Q: What does r2SCAN+rVV10 give for the reaction O-H* + SnMe(NMe2)3 → O-SnMe(NMe2)2* + HNMe2 (first ligand exchange) on hydroxylated bixbyite In2O3(111) with 3.4×10¹⁴ cm⁻² bridging OH groups (surface cell area 1.78 nm²) (remark: this method missed its lab check on barriers; a barrierless path may exist; the path ends above the lowest product, and the step's own rise may be far lower; the saddle may be that of another motion)?
A: The Ea,overall incl. desorption (largest energy increase from any state to a later one) is 0.96 eV.

Q: What does r2SCAN+rVV10 on rescaled rev-vdW-DF2 geometries give for outward H diffusion at Mo(110) (subsurface (up to 2.15 Å deep) → surface, most stable site of each, for the weakest-bound H at 10.7 atoms/nm² (6/cell), others still adsorbed) (remark: not checked against measurements; the saddle leads to a state with another adatom moved)?
A: The energy barrier for the entire pathway, neglecting zero-point vibrational energy is 0.04 eV.

Q: What does r2SCAN+rVV10 give for the ligand transfer F* + Hacac → acac* + HF, which hands acac to a top Zn atom (originally bonded to 5 F) on ZnF2(110) (1.65 nm² cell) (remark: this method missed its lab check on barriers; a lower path may exist; the product has a lower form)?
A: The Ea,overall (largest rise from any state to a later one, incl. desorption) is 1.93 eV.

Q: What does BEEF-vdW on rescaled rev-vdW-DF2 geometries give for inward diffusion of O at the Si/Ti-terminated C54-TiSi2(131) surface (axes a < b < c, the most weakly bound atom of an adsorbed layer of 9.5 O atoms/nm² (7 per cell), with the others left on the surface, from its most stable site on the surface to that up to 2.15 Å deep) (remark: not checked against measurements)?
A: The energy barrier for the entire pathway, neglecting zero-point vibrational energy is 0.95 eV.

Q: What does rev-vdW-DF2 give for inward P diffusion at stepped Ru(10-15) (θ = 1.0 P atoms nm⁻², penetration from the preferred surface site to the preferred site 2.15–4.3 Å deep) (remark: not checked against measurements; a lower route may have been missed)?
A: The energy barrier for the entire pathway, neglecting zero-point vibrational energy is 6.36 eV, the zero-point energy (ZPE) contribution to the activation barrier is 0.02 eV and the rate prefactor ν at 300 °C is 2.1e+12 s⁻¹.

Task: estimate the ωB97M-V//r2SCAN+rVV10 result for the etch step *Hf + *OH + HCl(g) → *Hf-Cl + H2O(g) (HCl turning OH into H2O) on amorphous HfO2 with an OH coverage of 6.7 nm⁻² (surface unit cell of 1.19 nm²) (remark: not checked against measurements; a barrierless path may exist; a better way to the gas may need less; a higher saddle may lie on the way; a lower path may exist; one patch of a glass that a learned potential made; the saddle covers only a later part of the step).
Answer: Ea,overall (largest rise from any state to a later one, incl. desorption) 1.19 eV

Task: estimate the HSE06-D3(BJ)//r2SCAN+rVV10 result for the ligand transfer F* + BCl3 → Cl* + BFCl2, which hands Cl to a top Sc atom (originally bonded to 5 F; already with 1 Cl in place of as many F) on ScF3(100) surface at its five-coordinated site (surface unit cell of 1.62 nm²) (remark: r2SCAN+rVV10 missed its lab check on barriers; a higher saddle may lie on the way; a lower path may exist; other bonds change too; the barrier may be largely the molecule's release from another site; the product has a lower form; the saddle covers only part of the step; the saddle may be that of another motion).
Answer: Ea,overall (largest rise from any state to a later one, incl. desorption) 1.47 eV

Q: What does RPBE//r2SCAN+rVV10 give for the etch step (*N)2(*NH)SiH + HF(g) + NH3(g) → (*N)(*NH)SiHF + *NH + NH3(g) (HF breaking the Si-N back bond (to *N), with NH3 as the proton's relay) on β-Si3N4(0001) with surface Si-H and NH densities of 6.0 and 6.0 nm⁻² (1.50 nm² supercell) (remark: r2SCAN+rVV10 missed its lab check on barriers; a better way to the gas may need less)?
A: The effective activation energy Ea,eff (largest rise from any state to any subsequent state, desorption included) is 1.25 eV.